Computed values

At the PET-MAD-S 1.6 (machine-learned potential) level, neutral V$_\text{Ti}$ (site 1 of 2) in Ti$_6$CuAl [P$\bar{6}$m2, hexagonal] (24-atom cell, from the pure elements) shows a formation energy of 2.18 eV.

According to DFT (PBEsol), a (10$\bar{1}$0) slab of Sr$_6$PtBi$_2$ [P$\bar{6}$2m, hexagonal] (15.2 Å film) has a surface energy σ of 0.48 J/m².

According to HSE06 hybrid DFT, the (110) surface of MgSc2Zn [P4mm] (8.9 Å film) has a density of states within about 0.2 eV of the Fermi energy of 0.621 states/eV per atom.

According to HSE06 hybrid DFT, a (100) slab of La$_2$ScGe$_2$ [P4/mbm, tetragonal] (7.5 Å film) (remark: doubtful: it includes the strain energy of another functional's geometry) has a surface energy σ of 1.31 J/m².

At the BEEF-vdW level, Br$_\text{Se}$ (next to 3 Hf) in Hf$_2$ZrS$_4$Se$_2$ [P3m1, trigonal] (1 in 8) (remark: doubtful) shows a net μ$_{spin}$ per cell of 0.190 Bohr magnetons and a maximum site-projected spin moment of 0.029 Bohr magnetons.

At the DFT (PBEsol) level, La$_{10}$Ag$_8$ZnCu [I4/mmm, tetragonal] shows a ΔE$_f$ of -0.21 eV per atom.

According to HSE06 hybrid DFT, W2Mo2Si6GeC9 [Pm] (close pair) (remark: doubtful: it includes the strain energy of another functional's geometry) has an E$_{int}$ of the pair (< 0 for attraction) of -1.169 eV.

At the DFT (PBEsol) level, a (11$\bar{2}$0) slab of MgCd$_3$STe$_3$ [P3m1, trigonal] (4.5 Å film) shows a surface energy σ of 0.23 J/m².

At the DFT (PBEsol) level, a (100) slab of CaMnSb$_2$ [P4/nmm, tetragonal] (10.7 Å film) (remark: not the ground state) shows a density of states within about 0.2 eV of the Fermi energy of 0.682 states/eV per atom, a DOS spin polarization near E$_F$ of -5.50 % and a maximum site-projected spin moment of 2.858 Bohr magnetons.

According to HSE06 hybrid DFT, BaSrAg$_4$Sn$_2$S$_4$Se$_4$ [P2, monoclinic] has a D$_{calc}$ of 5.245 g/cm^3, a mean NN distance of 2.566 Å, a lattice constant a of 7.016 Å, a cell length b of 7.378 Å, a lattice constant c of 8.183 Å and a lattice angle β of the conventional cell of 90.06 °.

At the r²SCAN+SOC level, a (101) slab of MoRh$_3$Zn$_2$ [P4/mmm, tetragonal] (10.9 Å film) shows a surface energy σ of 2.23 J/m².

At the r2SCAN meta-GGA level, a (11$\bar{2}$0) slab of NiCu$_3$Al$_6$ [P3m1, trigonal] (6.1 Å film) shows a calculated E$_{gap}$ of 0.00 eV.

According to OFR2, V$_3$Mo$_4$ [R$\bar{3}$, rhombohedral] has a density of states within about 0.4 eV of the Fermi energy of 0.760 states/eV per atom.

According to HSE06 hybrid DFT, P substituting for As (4-fold site) in SrNiAs2 [C2/c] (1 in 16) has a substitution energy E$_{sub}$ of -0.07 eV.

At the DFT-LDA level, a (100) slab of W$_5$Ag$_3$ [Immm, orthorhombic] (8.3 Å film) shows a density of states within about 0.2 eV of the Fermi energy of 0.840 states/eV per atom.

According to DFT (PBEsol), a (101) slab of Ir$_3$Ge [I4/mcm, tetragonal] (4.4 Å film) has a surface energy σ of 2.18 J/m².

At the DFT (PBEsol) level, the (100) surface of FeIrPt6 [I4/mmm] (7.7 Å film) shows a mean NN distance of 2.632 Å, a film thickness (nucleus to nucleus) of 5.740 Å and a minimum atomic pair distance r$_{min}$ of 2.592 Å.

According to PET-OMat-S (machine-learned potential), K2MnHgCl6 [P-1] (remark: not the ground state; without LO-TO splitting) has a highest-frequency Γ mode without LO–TO splitting of 236 cm^-1.

According to optPBE-vdW, a (010) slab of Ag$_5$In$_2$Sn$_2$ [P$\bar{1}$, triclinic] (10.1 Å film) (remark: doubtful) has a density of states within about 0.2 eV of the Fermi energy of 0.274 states/eV per atom.

According to r2SCAN meta-GGA, ScGaAl$_2$O$_6$ [P$\bar{3}$m1, trigonal] has a lattice constant a of 3.140 Å, a lattice constant c of 11.66 Å, a D$_{calc}$ of 4.413 g/cm^3, a mean NN distance of 1.901 Å and a minimum atomic pair distance r$_{min}$ of 1.813 Å.

According to r2SCAN meta-GGA, a (110) slab of Hf$_3$MnN [Cmcm, orthorhombic] (12.4 Å film) (remark: doubtful) has a surface energy σ of 1.71 J/m².

According to r2SCAN meta-GGA, SrYAu$_2$Zn$_2$ [C2/m, monoclinic] has a calculated E$_{gap}$ of 0.00 eV.

At the r2SCAN meta-GGA level, a (11-20) film of CuFeSb (about 8 Å thick, with Ag for the outermost Cu) (remark: doubtful) shows an E$_{vac}$ − E$_F$ of 4.41 eV.

At the DFT (PBEsol) level, CuTiGe [P6$_3$mc, hexagonal] shows a single-crystal elastic constant C33 of 194.7 GPa, a single-crystal elastic constant C44 of 86.94 GPa, a Poisson's ratio (Voigt–Reuss–Hill average) of 0.262, a polycrystalline longitudinal elastic wave velocity v$_l$ of 5.933 km s⁻¹, a shear sound speed (polycrystalline) of 3.369 km s⁻¹ and a Debye temperature derived from elastic moduli of 462.1 K.

According to BEEF-vdW, a (001) thin film of YCoAl$_2$ (about 14 Å thick, with Si for the outermost Al) has a density of states within about 0.2 eV of the Fermi energy of 0.676 states/eV per atom.

At the HSE06 hybrid DFT level, a (10$\bar{1}$0) slab of ScPdP [P$\bar{6}$2m, hexagonal] (5.7 Å film) shows a density of states within about 0.2 eV of the Fermi energy of 0.319 states/eV per atom.

According to DFT-LDA, Te substituting for Sb (site 4 of 4) in Ga5Al2Sb7 [I-4m2] (1 in 14) has a calculated energy gap between occupied and unoccupied states of 0.000 eV.

At the rVV10 level, a sheet of HfTiSnS6 [Cm] (1 layer) shows a cleaving energy of 0.37 J/m².

At the r2SCAN meta-GGA level, MnAsSe [P21/c] shows a net spin moment of 0.44 μ_B/atom.

According to r2SCAN meta-GGA, Al$_\text{Ni}$ (site 2 of 2) in TiWNi$_2$Si$_2$ [P2$_1$/m, monoclinic] (1 in 8) has a density of states within about 0.4 eV of the Fermi energy of 0.537 states/eV per atom.

According to optB88-vdW, a neutral La interstitial in La9In3N2 [P-3m1] (28-atom cell, from the pure elements) (remark: doubtful: it includes the strain energy of another functional's geometry) has a formation energy of 3.12 eV.

At the PET-OMAD-S (machine-learned potential) level, neutral V$_\text{Ca}$ (next to 1 Al, 6 Ca and 7 Mg) in Ca$_6$Mg$_5$Al [C2/m, monoclinic] (24-atom cell, from the pure elements) shows a formation energy of 1.01 eV.